Crystal  Space group  System  Theory  Result  measured
HfV6Mn2  C2/m  -  GGA-PBEsol  mean atomic volume 13.1 A^3/atom  -
WCu8  I4/mmm  -  GGA-PBEsol  N(E) within ~0.2 eV of E_F 0.466 states/eV per atom  -
ZrIrCo4  F-43m  +1% uniaxial strain along [001]  PBEsol+DMFT  maximum PM-phase persistent d-shell moment 0.669 μ_B; max. instantaneous d moment 1.561 μ_B; quasiparticle mass renormalisation 1.911  -
zirconium dodecaboride  Fm-3m  +1% biaxial strain in the (001) plane  HSE06 hybrid DFT  N(E) within ~0.4 eV of E_F 0.087 states/eV per atom; strain energy per atom 2.640 meV atom⁻¹; average in-plane stress (tensile positive) 5.429 GPa  -
WMoO6  R3m  -  HSE06 hybrid DFT  ΔE_f -2.01 eV per atom  -
lanthanum stannate pyrochlore  -  +3% uniaxial strain along [110]  GGA-PBEsol  computed minimum direct band gap 2.616 eV  unstrained La2Sn2O7 (cubic, Fd-3m): optical gap = 3.93 eV (hydrothermal powder, 13 nm crystallites, from absorption edge, UV-vis diffuse reflectance)
TaNbC2  P-6m2  at 20 GPa  DFT-LDA  N(E) within ~0.2 eV of E_F 0.388 states/eV per atom; Fermi-surface average of v_F 4.652 10⁵ m/s  -
Ti4N3  I4/mmm  -  SevenNet-0 (machine-learned potential)  bulk elastic modulus 256 GPa  -
SnGeTe4  -  ultrathin sheet  PBEsol+D3  work function Φ 5.03 eV  -
Cr5B3  I4/mcm  -  r2SCAN+rVV10  N(E) within ~0.4 eV of E_F 0.747 states/eV per atom  -
ZrRe2Pd9  P4/mmm  -  GGA-PBEsol  total magnetic moment per atom 0.36 μ_B/atom  -
Rb3K2CuAsP  R3m  -  r2SCAN meta-GGA  mean atomic volume 31.8 A^3/atom  -
HfNb3In2  P1  -3% biaxial strain in the (001) plane, other dimensions held  HSE06 hybrid DFT  computed E_g 0.00 eV  -
NiAgAs  F-43m  -  r2SCAN meta-GGA  ΔE_f 0.09 eV per atom  -
Mn4Co5  I4/mmm  -  PBEsol+DMFT  computed E_g 0.00 eV  -
InScGe2O7  C2  -  r2SCAN meta-GGA  computed E_g 3.60 eV  -